Computed values

## Ba3Zr2TiO9 (space group P-3m1, trigonal)
HSE06 results
calculated largest energy gap near the Fermi level: 4.110 eV
calculated energy gap between occupied and unoccupied states: 4.110 eV

## CsRbAuP (space group Ama2), (010) surface, 19.0 Å film
HSE06 results
ionization potential (IP): 2.0 eV

## Ba4FeCuO4F4 (space group Cmmm, orthorhombic)
PBEsol results
remark: doubtful
spin polarization ratio near the Fermi energy: -29.48 %

## KNa2ScI6 (space group R3, rhombohedral), neutral V_I center (site 1 of 2), periodic cell with 30 atoms
HISS results
total spin magnetic moment of the cell: 1 Bohr magnetons

## delta-AuSn, Cd_Au center, 1 in every 16 substituted
PBEsol results
substitution energy E_sub: 0.5 eV

## MgY2Se3, thin (001)-oriented layer, ~9 Å thick, indexed on the ordered crystal's axes, outermost Y replaced by Lu
PBEsol+SOC results
work function φ: 2.5 eV

## KSnFBr2 (space group P2_1/m, monoclinic), nanosheet, layer count 2
SCAN results
CBM depth below vacuum: 2.8 eV

## NiAgF2 (space group R-3m, rhombohedral)
AM05 results
total magnetic moment per atom: 0.5 Bohr magnetons per atom

## KLi2LuSb2 (space group P-3m1, trigonal), Mg_Li center, 1 in every 18 substituted
HSE06 results
calculated largest energy gap near the Fermi level: 1.077 eV
calculated energy gap between occupied and unoccupied states: 0.000 eV

## TiTe4 (110) (space group P4/mcc, tetragonal), 13.7 Å slab
r²SCAN+SOC results
remark: doubtful: it includes the strain energy of another functional's geometry
surface formation energy: 0.1 J/m2

## La6GeTe3S2 (space group C2/m, monoclinic)
HSE06 results
near-Fermi-level density of states (DOS, window half-width ≈ 0.4 eV): 0.364 states/eV per atom

## CsRbH2Br4 (space group I422)
HSE06 results
enthalpy of formation: -1.2 eV atom⁻¹